Simulation summary

compound, space group, theory, result
V6MoCr3, P21/m, r²SCAN, nearest-neighbour bond length d(V–Cr) 2.51 Å; minimum V–V interatomic distance 2.51 Å; nearest-neighbour bond length d(V–Mo) 2.57 Å
Ir3PtGe4, "Pm, no. 6", r²SCAN, nearest-neighbour bond length d(Ir–Ge) 2.45 Å; nearest-neighbour bond length d(Pt–Ge) 2.49 Å
C8H14Br2N2O2, "P21/c, no. 14", r²SCAN+rVV10, nearest-neighbour bond length d(H–N) 1.02 Å; nearest-neighbour bond length d(C–H) 1.09 Å; nearest-neighbour bond length d(C–O) 1.24 Å; nearest-neighbour bond length d(C–Br) 1.96 Å
La3YAl2, "Pmc21, no. 26", r²SCAN, nearest-neighbour bond length d(La–Al) 3.10 Å; nearest-neighbour bond length d(Y–Al) 3.20 Å